Compound, Symmetry, Theory, Result
Pb₄Sc₅, No. 12, GAM, average DOS within approximately ±0.2 eV of the Fermi level 0.886 states/eV per atom
AlIn₂BN₄, No. 160, DFT (PBEsol), volume per atom 11.7 A^3/atom